First-principles data

According to r2SCAN, Mg2CdWTe6 (Imm2) has a mass per unit volume of 4.807 g/cm³, an average nearest-neighbor distance ⟨dNN⟩ of 2.680 Å, an a-axis length of 8.506 Å, a b of 8.807 Å, a cell length c of 10.24 Å and an average distance from the Te site to the atoms in its nearest-neighbour shell of 2.883 Å.
According to LDA, Ru5Pt3Ni2 (P2/m) has a mass per unit volume of 15.29 g/cm³, an average nearest-neighbor distance ⟨dNN⟩ of 2.536 Å, an a-axis length of 6.469 Å, a b of 2.647 Å, a cell length c of 7.981 Å and a β angle of the conventional unit cell of 106.2 deg.
According to PBEsol, Hf3SnO8 (Immm) has a mass per unit volume of 8.776 g/cm³, an average nearest-neighbor distance ⟨dNN⟩ of 2.071 Å, an a-axis length of 6.404 Å, a b of 6.779 Å, a cell length c of 6.818 Å and a ⟨dNN⟩ (Sn site, 6-fold coordination) of 2.079 Å.
At the r2SCAN level, ordered Hf₀.₃₇₅Zr₀.₆₂₅N (P3m1) shows a mass per unit volume of 9.661 g/cm³, an average nearest-neighbor distance ⟨dNN⟩ of 2.274 Å, an a-axis length of 3.166 Å and a cell length c of 21.85 Å.
According to PBE, tantalum tungsten hafnium carbide (Ta₄WHfC₆) (P3m1) has a mass per unit volume of 14.18 g/cm³, an average nearest-neighbor distance ⟨dNN⟩ of 2.232 Å, an a-axis length of 3.174 Å, a cell length c of 15.54 Å and a ⟨dNN⟩ (Hf site, 6-fold coordination) of 2.299 Å.
At the rev-vdW-DF2 level, iron chloride (FeCl₂) (R3̄m) shows a mass per unit volume of 3.439 g/cm³, an average nearest-neighbor distance ⟨dNN⟩ of 2.450 Å, an a-axis length of 3.473 Å, a cell length c of 17.57 Å and a ⟨dNN⟩ (Fe site, 4-fold coordination) of 2.450 Å. Experimentally, it has a density of 3.16 g/cm³ (hexagonal, 298 K) and a = 3.579 Å (CdCl2 type).
According to PBEsol, gadolinium gold gallium antimonide (Gd₂Au₂GaSb) (P6̄m2) has a mass per unit volume of 11.13 g/cm³, an average nearest-neighbor distance ⟨dNN⟩ of 2.792 Å, an a-axis length of 4.532 Å, a cell length c of 7.551 Å and a ⟨dNN⟩ (Sb site, 3-fold coordination) of 2.616 Å.
According to PBEsol, bct In has a mass per unit volume of 7.544 g/cm³ and an average nearest-neighbor distance ⟨dNN⟩ of 3.265 Å. Measurements on In (I4/mmm) find a density of 7.31 g/cm³ (distorted ccp).
According to PBEsol, CrW₃CN₃ (P3m1) has a mass per unit volume of 14.15 g/cm³, an average nearest-neighbor distance ⟨dNN⟩ of 2.131 Å, an a-axis length of 2.830 Å, a cell length c of 11.13 Å and a ⟨dNN⟩ (Cr site, 6-fold coordination) of 2.082 Å.
According to PBEsol, CdPbPSb (R3m) has a mass per unit volume of 6.224 g/cm³, an average nearest-neighbor distance ⟨dNN⟩ of 2.639 Å, an a-axis length of 4.456 Å, a cell length c of 21.98 Å and a ⟨dNN⟩ (Pb site, 4-fold coordination) of 2.782 Å.
At the PBE level, vanadium molybdenum selenide (VMoSe₅) (Pm) (P = 2.5 GPa) (remark: doubtful: the cells may differ in a second way, such as a distortion that only some of them made, so their differences needn't come from the stated change) shows a mass per unit volume of 5.724 g/cm³, an average nearest-neighbor distance ⟨dNN⟩ of 2.407 Å and an average distance from the V site to the atoms in its nearest-neighbour shell of 2.532 Å.
At the PBEsol level, CdMgF4 (Cmmm) shows a mass per unit volume of 4.501 g/cm³, an average nearest-neighbor distance ⟨dNN⟩ of 2.039 Å, an a-axis length of 6.955 Å, a b of 6.962 Å, a cell length c of 3.241 Å and a ⟨dNN⟩ (Mg site, 6-fold coordination) of 2.025 Å.